Computed values

r²SCAN+rVV10//rev-vdW-DF2 run on adsorbed CH2CHI on Rh(111) (remark: the same calculation in rev-vdW-DF2 missed its lab check on binding energies; some starts fell apart, so it may be short-lived; the slab's lower magnetic state isn't used) finished: harmonic free energy of adsorption at 10 Pa and 200 °C = -1.19 eV, harmonic free energy of adsorption at 10 Pa and 300 °C = -0.93 eV, harmonic free energy of adsorption at 10 Pa and 400 °C = -0.66 eV
rev-vdW-DF2 run on SiH3I adsorbed on Ru/Si-terminated CsCl-type RuSi(110) (remark: this method missed its lab check on binding energies; a pose with a barely broken bond is lower; some starts fell apart, so it may be short-lived) finished: harmonic free energy of adsorption at 10 Pa and 200 °C = -0.53 eV, harmonic free energy of adsorption at 10 Pa and 300 °C = -0.27 eV, harmonic free energy of adsorption at 10 Pa and 400 °C = -0.02 eV
RPBE//rev-vdW-DF2 run on H2 adsorbed on Co/Si-terminated CoSi2(110) (remark: the same calculation in rev-vdW-DF2 missed its lab check on binding energies) finished: harmonic free energy of adsorption at 10 Pa and 200 °C = 0.78 eV, harmonic free energy of adsorption at 10 Pa and 300 °C = 0.98 eV, harmonic free energy of adsorption at 10 Pa and 400 °C = 1.18 eV
RPBE//rev-vdW-DF2 run on NO adsorbed on the N/Ti termination of TiN(100) (remark: the same calculation in rev-vdW-DF2 missed its lab check on binding energies) finished: harmonic free energy of adsorption at 10 Pa and 200 °C = 0.00 eV, harmonic free energy of adsorption at 10 Pa and 300 °C = 0.25 eV, harmonic free energy of adsorption at 10 Pa and 400 °C = 0.51 eV
r²SCAN+rVV10//rev-vdW-DF2 run on adsorbed MoOBr2 on Mo(110) (remark: the same calculation in rev-vdW-DF2 missed its lab check on binding energies; some starts fell apart, so it may be short-lived) finished: harmonic free energy of adsorption at 10 Pa and 200 °C = -4.08 eV, harmonic free energy of adsorption at 10 Pa and 300 °C = -3.79 eV, harmonic free energy of adsorption at 10 Pa and 400 °C = -3.50 eV
r²SCAN+rVV10//rev-vdW-DF2 run on CH3CHCH2 adsorbate on Al-terminated γ-TiAl (110) (remark: the same calculation in rev-vdW-DF2 missed its lab check on binding energies; the slab's lower magnetic state isn't used) finished: harmonic free energy of adsorption at 10 Pa and 200 °C = 0.70 eV, harmonic free energy of adsorption at 10 Pa and 300 °C = 0.93 eV, harmonic free energy of adsorption at 10 Pa and 400 °C = 1.15 eV
rev-vdW-DF2 run on SiBr3Cl adsorbed on the (110) facet of Mo3Si with Si as the terminating layer (remark: this method missed its lab check on binding energies) finished: harmonic free energy of adsorption at 10 Pa and 200 °C = 0.67 eV, harmonic free energy of adsorption at 10 Pa and 300 °C = 0.93 eV, harmonic free energy of adsorption at 10 Pa and 400 °C = 1.18 eV
optB88-vdW//rev-vdW-DF2 run on adsorbed CH2CHCCH on Ru(10-15) (remark: the same calculation in rev-vdW-DF2 missed its lab check on binding energies) finished: harmonic free energy of adsorption at 10 Pa and 200 °C = -2.54 eV, harmonic free energy of adsorption at 10 Pa and 300 °C = -2.24 eV, harmonic free energy of adsorption at 10 Pa and 400 °C = -1.95 eV
rev-vdW-DF2 run on SiI3OH adsorbed on Si-terminated tetragonal WSi2(112) (remark: this method missed its lab check on binding energies) finished: harmonic free energy of adsorption at 10 Pa and 200 °C = 0.60 eV, harmonic free energy of adsorption at 10 Pa and 300 °C = 0.89 eV, harmonic free energy of adsorption at 10 Pa and 400 °C = 1.17 eV
r²SCAN+rVV10//rev-vdW-DF2 run on NbF5 adsorbed on Si-terminated NbSi2(10-12) (remark: the same calculation in rev-vdW-DF2 missed its lab check on binding energies) finished: harmonic free energy of adsorption at 10 Pa and 200 °C = 0.34 eV, harmonic free energy of adsorption at 10 Pa and 300 °C = 0.61 eV, harmonic free energy of adsorption at 10 Pa and 400 °C = 0.88 eV
r²SCAN+rVV10//rev-vdW-DF2 run on surface-bound AlH(CH3)Cl on aluminum-terminated θ-CuAl2(001) (remark: the same calculation in rev-vdW-DF2 missed its lab check on binding energies) finished: harmonic free energy of adsorption at 10 Pa and 200 °C = -0.60 eV, harmonic free energy of adsorption at 10 Pa and 300 °C = -0.34 eV, harmonic free energy of adsorption at 10 Pa and 400 °C = -0.07 eV
RPBE//rev-vdW-DF2 run on atomic I adsorbed on Si-terminated MnP-type RhSi(011) (axes b < a < c) (remark: the same calculation in rev-vdW-DF2 missed its lab check on binding energies) finished: harmonic free energy of adsorption at 10 Pa and 200 °C = -0.92 eV, harmonic free energy of adsorption at 10 Pa and 300 °C = -0.72 eV, harmonic free energy of adsorption at 10 Pa and 400 °C = -0.51 eV